When gaseous Ni(CO)3(py) (name: tricarbonyl(pyridine)nickel) is calculated with ωB97X-D3(BJ), the Hirshfeld charge on Ni is -0.08 e, the Hirshfeld group charge per coordinated carbonyl is -0.04 e and the Hirshfeld charge on the pyridine ligand is 0.21 e.
When gaseous Ni(CO)3(PMe3)⁺ (doublet, cation of: tricarbonyl(trimethylphosphine)nickel) is calculated with ωB97X-D3(BJ), the Hirshfeld charge on Ni is 0.07 e, the Hirshfeld group charge per coordinated carbonyl is 0.15 e, the Hirshfeld charge on the trimethylphosphine ligand is 0.47 e, the Hirshfeld ρ$_{s}$(Ni) is 0.84, the Hirshfeld-integrated spin density on each CO fragment is 0.02 and the Hirshfeld-integrated spin density ρ$_{s}$ on the PMe3 group is 0.09.
When gaseous Ni(EtCp)F (name: (ethylcyclopentadienyl)fluoronickel) is calculated with ωB97X-D3(BJ), the Hirshfeld charge on Ni is 0.33 e, the total Hirshfeld charge of the C2H5C5H4 fragment is 0.03 e, the Hirshfeld charge on F is -0.35 e, the Hirshfeld ρ$_{s}$(Ni) is 1.51, the Hirshfeld spin population on the ethylcyclopentadienyl ligand is 0.36 and the Hirshfeld ρ$_{s}$(F) is 0.13.
When gaseous Ni(CNMe)⁻ (doublet, anion of: (methyl isocyanide)nickel) is calculated with ωB97X-D3(BJ), the Hirshfeld charge on Ni is -0.59 e, the Hirshfeld charge on the methyl isocyanide ligand is -0.41 e, the Hirshfeld ρ$_{s}$(Ni) is 1.48 and the Hirshfeld spin population on the methyl isocyanide ligand is -0.48.
When gaseous Ni(acac)⁺ (triplet, cation of: (acetylacetonato)nickel) is calculated with ωB97X-D3(BJ), the Hirshfeld charge on Ni is 0.82 e, the Hirshfeld charge on the 2,4-pentanedionato ligand is 0.18 e, the Hirshfeld ρ$_{s}$(Ni) is 1.70 and the Hirshfeld spin population on the acetylacetonato ligand is 0.30.
We ran ωB97X-D3(BJ) on gaseous NiCl2(OH2)⁻ (doublet, in loosely held pieces, anion of: aquadichloronickel) and found that its Hirshfeld charge on Ni is -0.06 e, its Hirshfeld partial charge on each chlorine atom is -0.43 e, its Hirshfeld ρ$_{s}$(Ni) is 0.94 and its spin population (Hirshfeld) of each chlorine atom is 0.03.
When gaseous Ni(MeCp)H⁻ (doublet, anion of: hydrido(methylcyclopentadienyl)nickel) is calculated with ωB97X-D3(BJ), the Hirshfeld charge on Ni is -0.16 e, the Hirshfeld partial charge of the methylcyclopentadienyl (MeCp) ligand is -0.59 e, the Hirshfeld charge on the terminal H atom bonded to the central Ni is -0.25 e, the Hirshfeld ρ$_{s}$(Ni) is 0.96, the Hirshfeld spin population on the MeCp ligand is 0.04 and the integrated spin density on the monoatomic H ligand of the central Ni (Hirshfeld partitioning) is 0.00.
When gaseous NiCl2(thf) (name: dichloro(tetrahydrofuran)nickel) is calculated with ωB97X-D3(BJ), the Hirshfeld charge on Ni is 0.36 e, the Hirshfeld partial charge on each chlorine atom is -0.30 e, the Hirshfeld charge on the tetrahydrofuran ligand is 0.24 e, the Hirshfeld ρ$_{s}$(Ni) is 1.72, the spin population (Hirshfeld) of each chlorine atom is 0.12 and the Hirshfeld spin population on the tetrahydrofuran ligand is 0.05.
When gaseous NiO2⁻ (quartet, anion of: nickel dioxide) is calculated with ωB97X-D3(BJ) (remark: a ground state's spin is unsure), the Hirshfeld charge on Ni is 0.18 e, the Hirshfeld partial charge on each oxygen atom is -0.59 e, the Hirshfeld ρ$_{s}$(Ni) is 1.77 and the spin population (Hirshfeld) of each oxygen atom is 0.61.
We ran ωB97X-D3(BJ) on gaseous NiH(acac)⁺ (doublet, cation of: (acetylacetonato)hydridonickel) and found that its Hirshfeld charge on Ni is 0.62 e, its Hirshfeld charge on the terminal H atom bonded to the central Ni is 0.10 e, its Hirshfeld charge on the 2,4-pentanedionato ligand is 0.28 e, its Hirshfeld ρ$_{s}$(Ni) is 0.93, its integrated spin density on the monoatomic H ligand of the central Ni (Hirshfeld partitioning) is -0.11 and its Hirshfeld spin population on the acetylacetonato ligand is 0.18.
When gaseous NiCl2(cod)⁺ (doublet, rearranged, cation of: dichloro(1,5-cyclooctadiene)nickel) is calculated with ωB97X-D3(BJ), the Hirshfeld charge on Ni is 0.29 e, the least positive Hirshfeld partial charge among the chlorine atoms is -0.18 e, the Hirshfeld charge of the most positive chlorine atom is 0.13 e, the Hirshfeld ρ$_{s}$(Ni) is 1.20, the lowest Hirshfeld atomic spin density among the Cl atoms is 0.01 and the maximum Hirshfeld atomic spin population for Cl is 0.12.
When gaseous Ni(PF3)2 (name: bis(trifluorophosphine)nickel) is calculated with ωB97X-D3(BJ), the Hirshfeld charge on Ni is -0.07 e and the Hirshfeld charge on each trifluorophosphine ligand is 0.04 e.
When gaseous Ni(O)H⁻ (triplet, anion of: hydridooxonickel) is calculated with ωB97X-D3(BJ), the Hirshfeld charge on Ni is -0.15 e, the Hirshfeld charge on O is -0.59 e, the Hirshfeld charge on H is -0.26 e, the Hirshfeld ρ$_{s}$(Ni) is 1.39, the Hirshfeld ρ$_{s}$(O) is 0.60 and the Hirshfeld ρ$_{s}$(H) is 0.01.
We ran ωB97X-D3(BJ) on gaseous NiF(dmamp)⁺ (doublet, cation of: (1-dimethylamino-2-methyl-2-propoxo)fluoronickel) and found that its Hirshfeld charge on Ni is 0.55 e, its Hirshfeld charge on F is -0.25 e, its Hirshfeld charge on the 1-dimethylamino-2-methyl-2-propoxo ligand is 0.70 e, its Hirshfeld ρ$_{s}$(Ni) is 0.70, its Hirshfeld ρ$_{s}$(F) is 0.06 and its Hirshfeld spin population on the 1-dimethylamino-2-methyl-2-propoxo ligand is 0.24.
When gaseous NiCl⁺ (triplet, cation of: nickel monochloride) is calculated with ωB97X-D3(BJ), the Hirshfeld charge on Ni is 0.92 e, the Hirshfeld charge on Cl is 0.08 e, the Hirshfeld ρ$_{s}$(Ni) is 1.57 and the Hirshfeld ρ$_{s}$(Cl) is 0.43.
We ran ωB97X-D3(BJ) on gaseous Ni(EtCp)⁻ (triplet, anion of: (ethylcyclopentadienyl)nickel) (remark: a ground state's spin is unsure) and found that its Hirshfeld charge on Ni is -0.35 e, its total Hirshfeld charge of the C2H5C5H4 fragment is -0.65 e, its Hirshfeld ρ$_{s}$(Ni) is 1.81 and its Hirshfeld spin population on the ethylcyclopentadienyl ligand is 0.19.
We ran ωB97X-D3(BJ) on gaseous Ni(C2H4)⁺ (doublet, cation of: (ethylene)nickel) and found that its Hirshfeld charge on Ni is 0.65 e, its Hirshfeld partial charge on the coordinated ethylene is 0.35 e, its Hirshfeld ρ$_{s}$(Ni) is 0.99 and its Hirshfeld spin population on the ethylene ligand is 0.01.
We ran ωB97X-D3(BJ) on gaseous NiCl2(NMe3)⁺ (quartet, in loosely held pieces, cation of: dichloro(trimethylamine)nickel) and found that its Hirshfeld charge on Ni is 0.45 e, its least positive Hirshfeld partial charge among the chlorine atoms is -0.24 e, its Hirshfeld charge of the most positive chlorine atom is -0.13 e, its Hirshfeld ρ$_{s}$(Ni) is 1.65, its lowest Hirshfeld atomic spin density among the Cl atoms is 0.11 and its maximum Hirshfeld atomic spin population for Cl is 0.24.
When gaseous Ni(dmamp)2⁻ (doublet, anion of: bis(1-dimethylamino-2-methyl-2-propoxo)nickel) is calculated with ωB97X-D3(BJ), the Hirshfeld charge on Ni is 0.02 e, the Hirshfeld charge on each 1-dimethylamino-2-methyl-2-propoxo ligand is -0.51 e, the Hirshfeld ρ$_{s}$(Ni) is 0.91 and the Hirshfeld spin population on each 1-dimethylamino-2-methyl-2-propoxo ligand is 0.05.
When gaseous NiCl2(NCMe)⁻ (doublet, in loosely held pieces, anion of: (acetonitrile)dichloronickel) is calculated with ωB97X-D3(BJ), the Hirshfeld charge on Ni is -0.05 e, the Hirshfeld partial charge on each chlorine atom is -0.43 e, the Hirshfeld ρ$_{s}$(Ni) is 0.94 and the spin population (Hirshfeld) of each chlorine atom is 0.03.
We ran ωB97X-D3(BJ) on gaseous NiFCl⁻ (doublet, anion of: chlorofluoronickel) and found that its Hirshfeld charge on Ni is -0.09 e, its Hirshfeld charge on F is -0.45 e, its Hirshfeld charge on Cl is -0.46 e, its Hirshfeld ρ$_{s}$(Ni) is 0.94, its Hirshfeld ρ$_{s}$(F) is 0.03 and its Hirshfeld ρ$_{s}$(Cl) is 0.03.
When gaseous Ni(MeCp)F (name: fluoro(methylcyclopentadienyl)nickel) is calculated with ωB97X-D3(BJ), the Hirshfeld charge on Ni is 0.33 e, the Hirshfeld partial charge of the methylcyclopentadienyl (MeCp) ligand is 0.03 e, the Hirshfeld charge on F is -0.35 e, the Hirshfeld ρ$_{s}$(Ni) is 1.51, the Hirshfeld spin population on the MeCp ligand is 0.36 and the Hirshfeld ρ$_{s}$(F) is 0.13.
When gaseous NiCpH⁺ (doublet, rearranged, cation of: (cyclopentadienyl)hydridonickel) is calculated with ωB97X-D3(BJ), the Hirshfeld charge on Ni is 0.51 e and the Hirshfeld ρ$_{s}$(Ni) is 0.93.
When gaseous Ni(NMe2)⁻ (triplet, anion of: (dimethylamido)nickel) is calculated with ωB97X-D3(BJ) (remark: a ground state's spin is unsure), the Hirshfeld charge on Ni is -0.50 e, the dimethylamido ligand charge (Hirshfeld) is -0.51 e, the Hirshfeld ρ$_{s}$(Ni) is 1.86 and the Hirshfeld spin population on the dimethylamido ligand is 0.14.